We ran WC on orthorhombic Mn$_{2}$SnS$_{4}$ [#65] and found that its calculated bandgap is 0.00 eV.

We ran DFT (PBEsol) on monoclinic InCuH$_{2}$O$_{2}$ [#5] and found that its density ρ is 5.169 g/cc, its mean NN distance is 1.368 angstrom, its lattice parameter a is 8.339 angstrom, its b lattice parameter is 5.724 angstrom, its length of lattice vector c is 2.859 angstrom and its angle β between the conventional lattice vectors a and c is 90.68 °.

We ran GFN1-xTB (tight binding) on hexagonal ordered W$_{0.75}$Mo$_{0.25}$S$_{2}$ [#187] (+4.5% biaxial (0001) strain at constant perpendicular cell length) and found that its strain energy per atom is 45.99 meV/atom and its mean in-plane stress (negative in compression) is 8.775 GPa.

When hexagonal NbMoN$_{2}$ [#194] is calculated with MACE-MPA-0 (machine-learned potential), the mean atomic volume is 10.4 Å^3/atom.

We ran PET-OMAD-S (machine-learned potential) on rhombohedral Cd$_{3}$SSe$_{2}$ [#146] (+3% biaxial (0001) strain at constant perpendicular cell length) and found that its strain energy per atom is 17.12 meV/atom and its mean in-plane stress (negative in compression) is 3.189 GPa.

In the lab, CoTe (B8, P63/mmc) at ambient pressure shows a density of 8.77 g/cm³. In the lab, CoTe (NiAs type, P63/mmc) at ambient pressure shows a = 3.888 Å. When hexagonal CoTe [#194] (at a pressure of 2 GPa) is calculated with DFT (PBEsol), the lattice parameter a is 3.829 angstrom, the length of lattice vector c is 5.175 angstrom, the density ρ is 9.430 g/cc, the mean NN distance is 2.561 angstrom and the avg. NN distance at the Te site (6 neighbors) is 2.561 angstrom.

We ran DFT (PBEsol) on Cd4SnSeTe4 [R3m] and found that its mean atomic volume is 26.8 Å^3/atom.

When monoclinic Ni$_{4}$Hg$_{3}$Si$_{3}$ [#6] is calculated with DFT (PBE) (remark: doubtful: it includes the strain energy of another functional's geometry), the E$_{f}$ is -0.07 eV atom⁻¹.

When monoclinic CoGe (under biaxial strain of +0.8% in the (001) plane) is calculated with PET-MAD-S 1.6 (machine-learned potential), the strain energy per atom is 1.567 meV/atom and the mean in-plane stress (negative in compression) is 2.356 GPa.

When monoclinic RuRh [#12] (under biaxial strain of -1.6% in the (100) plane) is calculated with DFT (PBE), the calculated bandgap is 0.00 eV.

When trigonal HgZnSSe [#156] (under biaxial strain of -0.8% in the (0001) plane) is calculated with DFT (PBEsol) (remark: without LO-TO splitting), the maximum zone-center phonon frequency (no LO-TO splitting) is 314 1/cm.

When orthorhombic ordered Sn$_{0.1}$Ge$_{0.9}$ [#44] is calculated with GFN1-xTB (tight binding), the density of electronic states g(E) within roughly 0.2 eV on either side of the Fermi level is 0.033 states/eV per atom.